Simulation summary

Within DFT (PBEsol), trigonal AlPbO$_3$ (P-31m) (+0.5% [11-20] uniaxial strain) is found to have a volume of 15.0 Å3/atom. Within rVV10, Ta2W2S7Se (P3m1) is found to have a formation energy from the elements of -0.96 eV per atom.